TiVO₄ (No. 47), ε_biax = -0.5% in the (001) plane
functional: CHGNet 0.3.0 (machine-learned potential)
volume: 10.4 Å³ per atom

SiWO₅ (No. 6)
functional: GGA-PBEsol
volume: 13.5 Å³ per atom

LiZnSbS4 (I-4), at 0.5 GPa
functional: MACE-MPA-0+D3(BJ) (machine-learned potential)
volume: 22.2 Å³ per atom

MgHgZnS₃ (No. 156), ε_biax = -2.4% in the (0001) plane
functional: DFT-LDA
volume: 21.0 Å³ per atom

Y2ScBN4 (I4/mmm)
functional: SevenNet-l3i5 (machine-learned potential)
volume: 12.5 Å³ per atom

In₄GaP₂As₃ (No. 160), ε_biax = -0.5% in the (112̄0) plane
functional: GFN1-xTB (tight binding)
volume: 26.2 Å³ per atom

Pd₈GeSi₃ (No. 6)
functional: GGA-PBEsol
volume: 14.2 Å³ per atom

NbTiAl₁₀ (No. 149)
functional: vdW-DF-cx
volume: 16.1 Å³ per atom